Calculated properties

compound & symmetry & theory & result & lab value \\
\hline
ottemannite Sn2S3 & - & r²SCAN+rVV10 & calculated direct gap Eg^dir 0.92 eV & - \\
ilmenite FeTiO3 & - & DFT-r2SCAN & calculated direct gap Eg^dir 0.18 eV & - \\
AgIn3As2S2 & P-4m2 & DFT-HSE06 & calculated direct gap Eg^dir 0.64 eV & - \\
2H-MoSe2 & - & DFT-HSE06 & calculated direct gap Eg^dir 1.72 eV & smallest direct gap = 1.55 eV (single crystal, 300 K, A exciton transition energy, exciton binding not added, piezoreflectance) \\
Zn2(NH3)H(BH4)2(NH2) & Cm & DFT-PBE & calculated direct gap Eg^dir 4.42 eV & - \\
KHSO4 & P21/m & DFT-HSE06 & calculated direct gap Eg^dir 7.68 eV & - \\
Tl2TeCl6 & Fm-3m & HSEsol & calculated direct gap Eg^dir 3.39 eV; crystal density 4.93 g/cm3; energy relative to the most stable decomposition products 7 meV atom⁻¹ & - \\
ThTe2I2 & C2/m & DFT-HSE06 & calculated direct gap Eg^dir 1.58 eV & - \\
LiH2(BH4) & Fdd2 & DFT-HSE06 & calculated direct gap Eg^dir 7.55 eV; crystal density 0.55 g/cm3; energy relative to the most stable decomposition products 47 meV atom⁻¹ & - \\
RbAu2Br7 & C2 & r²SCAN+rVV10 & calculated direct gap Eg^dir 1.07 eV & - \\
Ag2HgSnS4 & Pmn21 & DFT-HSE06 & calculated direct gap Eg^dir 1.03 eV & band gap = 1.32 eV (wurtzite-stannite) \\
BaAu2SnS4 & C2221 & DFT-HSE06 & calculated direct gap Eg^dir 1.81 eV & - \\